At the PBEsol+D3(BJ) level, trigonal Zn₂PCl in P3m1, no. 156 (+3% biaxial strain in the (0001) plane, other dimensions held) shows an energy relative to the unstrained cell of 19.20 meV/atom and a mean in-plane stress, positive in tension of 4.616 GPa. At the HSE06@PBE level, LaBi3O8 in Cm (+4.5% biaxial strain in the (100) plane) shows a calculated smallest direct gap of 2.069 eV. At the vdW-DF level, monoclinic HfNb intermetallic in P2₁/m, no. 11 (on the lattice of TaNb) shows a calculated band gap of 0.00 eV. As measured, unstrained HfNb (phase not stated) has a band gap of 0 eV (a metal, no gap). At the DFT-PBEsol level, HfTi3Se5O3 in Pmm2 (at 3 GPa) shows a lattice constant a of 3.242 Å, a lattice constant b of 8.719 Å, a lattice constant c of 7.670 Å, a density of 5.860 g/cm³, a mean distance to the nearest neighbour of 2.135 Å and a shortest distance from Hf to its first shell of neighbours of 2.009 Å.